Computed values

With LAK with a full core hole on r2SCAN geometries, we obtain for an O atom (of a hydroxyl; neighbours Zn at 1.98 Å (which has 5 O), Ga at 2.11 Å (5 O), Ga at 2.18 Å (5 O); H at 0.969 Å; 0.97 Å from the defect) at interstitial H (charge +1; as a hydroxyl; nearest metals Ga at 2.4 Å, Zn at 2.4 Å, Ga at 2.6 Å, Ga at 3.1 Å and Ga at 3.2 Å) in amorphous GaZnO_x (Ga/Zn = 5/1) (remark: such values missed their lab check; a learned potential made the glass) a ΔE_onset (O K-edge XAS, relative to the same atom without the defect) of 1.61 eV and a defect-induced shift of the same atom's O K-edge absorption centroid of 0.37 eV.

With TASK on r2SCAN+rVV10 geometries, we obtain for 2H-MoS2 (P63/mmc) with a substitutional Te_S density of 7.7×10²⁰ cm⁻³ (2.08% of the S sublattice) (layered bulk, periodic dopants (q = 0), undoped r2SCAN+rVV10 cell, w/o SOC) (remark: not checked against measurements) an impurity scattering potential for electrons (rms matrix element times cell volume) at q = 1.32 Å⁻¹ and 0.00 eV from the conduction band edge of 64 eV Å³.

Calculations on a C atom (in C9H24HfN3; bonded to 3 H and N; 2.5 Å above the adsorbate-free surface's top heavy atom) of the adsorbed product of the step O-H* + Hf(NEtMe)4 → O-Hf(NEtMe)3* + HNEtMe on hydroxylated wurtzite ZnO(10-10) slab with surface densities of 3.0 terminal OH, 3.0 bridging OH and 3.0 H2O per nm² (adsorbate coverage of 0.75 per nm²) with PBEsol ΔSCF on r2SCAN+rVV10 geometries (remark: its lab check passed, but had no case like this; the product may have lower forms) yield a C 1s BE (vs. E_vac of the adsorbate-free surface, one-point calibration to experiment) of 290.10 eV.

With harmonic transition-state theory on rev-vdW-DF2, we obtain for Si2Cl6* dissociation to 2 SiCl3* on the Si termination of NbSi2(10-12), precovered with 7.8 Cl per nm² (1.53 nm² surface supercell) (remark: this method missed its lab check on clean surfaces' barriers; the surface itself rearranges; the layer rearranges into a lower form than its reference; counts from the reactant's rearranged layer; the top may be too high, as its layer is in a higher form than the reactant's; only an estimate, as no saddle converged; may be too fast, as any rise to the separated fragments isn't counted) a base-10 logarithm of the forward reaction rate constant in s⁻¹ at 200 °C of -30.3, a base-10 logarithm of the forward reaction rate constant in s⁻¹ at 300 °C of -22.5 and a base-10 logarithm of the forward reaction rate constant in s⁻¹ at 400 °C of -17.0.

With HSE06 on r2SCAN geometries, we obtain for an O atom (bonded to 2 In and 1 Zn; 2.86 Å from the defect) at interstitial H (charge -1; as H on metal; nearest metals Zn at 1.6 Å, Zn at 1.7 Å, Zn at 2.8 Å, Zn at 2.8 Å and Ga at 3.0 Å) in amorphous In-Ga-Zn oxide (In:Ga:Zn = 2:1:3) (remark: such values missed their lab check; a learned potential made the glass; usually not the lowest form at this charge) a NQCC C_Q for ¹⁷O of 4.70 MHz.

With LAK on r2SCAN geometries, we obtain for Cd-doped GaAlAs2 (P-4m2, 1.4×10²¹ cm⁻³, 12.5% of Al sites substituted) (ordered alloy phase, periodic dopants in the neutral charge state, undoped r2SCAN lattice vectors, spin-orbit effects omitted) (remark: not checked against measurements) an EV − EF (undoped host with the same number of holes in jellium) of 0.284 eV.

Calculations on a complex of Y incorporated on the Hf sublattice and interstitial H in monoclinic hafnium oxide (charge +1, spin 1/2, about C1 symmetry, nucleus: O with 2 Hf at 2.14 to 2.17 Å and 1 Y at 2.39 Å, with the most spin) with HSE06 yield an integrated p spin density inside the atomic PAW sphere of 0.640 electrons.

With r2SCAN, we obtain for InSb:Zn (F-43m, N_Zn = 2.3×10²⁰ cm⁻³, 1.56% of In sites) (periodically arranged neutral impurities, cell dimensions from r2SCAN+rVV10 for the undoped crystal, no spin-orbit interaction) (remark: not checked against measurements) an EV − EF (undoped host with the same number of holes in jellium) of 0.127 eV.

With DD-PBE0, we obtain for hydrogen interstitial defect in amorphous In-Hf-Zn oxide of metal composition In:Hf:Zn = 3:1:2 (145-atom cell, configuration 3, Fermi energy at the conduction band edge, ½H2 reference) (remark: a learned potential made the glass; not checked against measurements; includes a lasting rearrangement of the glass) a defect formation energy at the lowest-energy site (q = -1, OH beside two trapped electrons) of -0.56 eV.

With r2SCAN, we obtain for the Mg-P complex formed by replacing two Cu atoms with one Mg and one P in Cu (copper) (space group Fm-3m, No. 225) (108-atom host supercell) a distance between the magnesium and phosphorus atoms in the most energetically favorable arrangement found of 2.67 Å.

Calculations on copper interstitial near the heterointerface of an amorphous HfO2 film on amorphous InGaZn4O7 (1.7 Å past interface 2 into the amorphous InGaZn4O7, for q = +3 bound to 4 O, for q = +1 bound to 3 O + 2 Zn) with TASK (remark: one site in one model; shallow levels aren't counted; includes a wider rearrangement of the stack; the defect moves or rebonds away from this site; its depth differs with its charge) yield a q(EF = E_VBM), a-InGaZn4O7 of 3 e and a defect charge state with the Fermi level at the conduction band edge of amorphous InGaZn4O7 of 1 e.

With DD-PBE0 on HSE06 geometries, we obtain for In on Ga's site next to a vacancy of Ga in β-Ga2O3 (space group C2/m) (charge -2, spin 1/2, on the Ga site with 4 O at a mean 1.84 Å and the Ga site with 6 O at a mean 2.00 Å, about Cs symmetry, nucleus: In with 6 O at 2.08 to 2.23 Å, part of the defect, 6.8 Å from the atom with the most spin) a ¹¹⁵In nuclear quadrupole coupling constant of 133 MHz and a ∫(ρ↑ − ρ↓) dV over the atom's Voronoi cell of 0.000 electrons.

With PBEsol on r2SCAN+rVV10 geometries, we obtain for anatase TiO2 co-doped with 1 Y and 1 V on Ti sites per 16 formula units (most favorable arrangement found, P1 symmetry, no external stress, a ≤ b in the ideal anatase frame) (remark: not checked against measurements) a mean Z*aa(Ti) of 6.24 e, a mean Ti BEC along b of 6.32 e, an average Born effective charge of Ti along the c axis of 5.57 e, a mean Z*aa(V) of 5.75 e, a mean V BEC along b of 6.79 e and an average Born effective charge of V along the c axis of 6.14 e.

With HSE06, we obtain for Al on B's site next to B on N's site in h-BN (space group P63/mmc) (at the measured lattice, charge +3, spin 1/2, about Cs symmetry, nucleus: N with 3 B at 1.52 Å and 1 Al at 1.98 Å, 4.0 Å from the atom with the most spin) an integrated p spin density inside the atomic PAW sphere of 0.013 electrons.

Calculations on CH2CHCH2-precovered Ir(111) (1.9 CH2CHCH2 per nm²) with adsorbed NH3 (1.03 nm² surface supercell) with r2SCAN+rVV10//rev-vdW-DF2 (remark: the same calculation in rev-vdW-DF2 missed its lab check on clean surfaces) yield an adsorbate binding energy (negative = attractive) of -1.12 eV and an E_ads − E_ads(clean surface), positive if weaker of 0.36 eV.

Calculations on the etch step H(g) → H (on the site's neighbour N), with none of the surface's bonds parted (the first reaction of H• near the Si-N back bond (to *NH) of (*N)2(*NH)SiF) on a-Si3N4 (4.3 F nm⁻², 4.3 NH nm⁻²) (near the site: one N that starts bonded to H at 1.01, Si at 1.69 and Si at 1.71 Å, 1.16 nm² cell) with HSE06-D3(BJ)//r2SCAN+rVV10 (remark: not checked against measurements; one patch of a glass that a learned potential made; one site of one small amorphous model; the surface is metastable, as it has a lower form) yield an energy change on adsorption of the intact reactant (negative if bound) of -0.02 eV.